First-principles data

Formula, Symmetry, Case, Theory, Remark, Result
surface-bound H atom on the Si-terminated CoSi2(111) slab, -, "5 H adatoms per cell (10.1 nm⁻²), the most weakly bound one in its preferred site while the rest remain adsorbed", rev-vdW-DF2, -, signed vertical distance of H above the clean slab's top atoms 1.63 Å; r(H–nearest Si) 1.51 Å; distance from H to its nearest H neighbor in the adlayer 2.73 Å; H Bader charge -0.58 e
Co(CH3CH(CH3)NCHCHNC(CH3)CH3)(iPr-dad) adsorbed on Al/Co-terminated CoAl(110), -, "iPr-dad: 1,4-diisopropyl-1,4-diazabutadiene", RPBE//rev-vdW-DF2, the same calculation in rev-vdW-DF2 missed its lab check; the program warned about an electronic state, "formation energy relative to Co(s), CH4(g), NH3(g) and H2(g) 19.89 eV"
InGaZnO4 with an amorphous structure, -, "O atom (bonded to 3 Ga; 2.75 Å from the defect) at interstitial H (charge -1; as a hydroxyl; nearest metals Zn at 2.1 Å, Ga at 2.4 Å, In at 2.5 Å, Zn at 2.6 Å and Zn at 2.7 Å)", r2SCAN meta-GGA, "such values missed their lab check; a learned potential made the glass; metals trap two of the electrons, and in HSE06 such forms are almost never as stable as charge +1; includes a lasting rearrangement of the glass", ¹⁷O quadrupolar coupling constant C_Q 4.44 MHz; asymmetry ηQ of the quadrupole coupling tensor 0.27
HCHO on the 0.25 ML hcp-O (2×2) precovered Ru(0001) surface, -, "intact molecule, surface coverage 0.99 nm^-2", r²SCAN+rVV10, -, surface deformation energy 0.12 eV; adsorbate strain energy (distortion/interaction analysis) 2.00 eV; E_int between the deformed adsorbate and surface -3.51 eV; nonlocal dispersion contribution to the adsorption energy -0.29 eV; ΔE_ZPE on adsorption 0.09 eV; ω_max of the adsorbate (harmonic) 3082 cm-1
amorphous indium-gallium oxide (3:1 In:Ga), -, "In atom (neighbours O at 2.11, 2.14, 2.14, 2.23 and 2.25 Å; nearest metal In at 2.96 Å; 3.76 Å from the defect) at an O vacancy (charge +2; the missing O was bonded to 4 In and 1 Ga; nearest metals Ga at 2.2 Å, In at 2.2 Å, In at 2.4 Å, In at 2.5 Å and In at 2.6 Å)", r2SCAN meta-GGA, "such values missed their lab check, which had only other elements; a learned potential made the glass; includes a lasting rearrangement of the glass; the sign means little, as η is near 1", indium-115 quadrupolar coupling C_Q -204 MHz; asymmetry ηQ of the quadrupole coupling tensor 0.95
ISF on (111) in a chemically disordered fcc Ag0.917Mg0.083 alloy, -, no segregation, r2SCAN meta-GGA, this method missed its lab check, stacking fault energy 12.8 mJ/m²
cubic ruthenium monosilicide (RuSi), "Pm-3m, no. 221", "interstitial oxygen (O_i) diffusion, O2 pressure of 1 bar, dilute limit assumed, compound phases excluded", RPBE + harmonic transition-state theory on rescaled r²SCAN geometries and vibrations, not checked against measurements; reaching this path from the most stable site may cost more, log10 permeability in atoms/(m·s) at 100 °C -15.6; log10 permeability in atoms/(m·s) at 400 °C -0.7; log10 permeability in atoms/(m·s) at 800 °C 6.3
amorphous gallium-zinc oxide (1:1 Ga:Zn), -, "O atom (bonded to 1 Ga and 2 Zn; 2.53 Å from the defect) at interstitial H (charge -1; as H on metal; nearest metals Ga at 1.6 Å, Zn at 2.4 Å, Ga at 3.0 Å, Ga at 3.2 Å and Zn at 3.3 Å)", HSE06 on r²SCAN geometries, such values missed their lab check; a learned potential made the glass; usually not the lowest form at this charge, ¹⁷O quadrupolar coupling constant C_Q 5.64 MHz